As4BeMgSn2 (I-4) by GGA-PBEsol -> electron effective mass 0.06 electron masses
MoS6SnW (Cm), atomically thin sheet, 1 layer by rev-vdW-DF2 -> electron effective mass 0.70 electron masses